First-principles data

- orthorhombic CsCuCdSe₂ [Cmme]: PET-OMat-S (machine-learned potential) isotropic shear modulus μ (Hill approximation) 6.15 GPa, aggregate Young's modulus Y (VRH) 16.35 GPa, Poisson's ratio (Voigt–Reuss–Hill average) 0.329, longitudinal wave velocity of the polycrystalline aggregate 2.205 km s⁻¹, transverse elastic wave velocity in the polycrystal 1.114 km s⁻¹, Debye temperature ΘD from the average sound velocity 118.0 K
- trigonal Cd₃Hg₃Se₅Te [P3m1], (101̄0) biaxial strain, ε = -1%: GGA-PBEsol calculated band gap 0.0 eV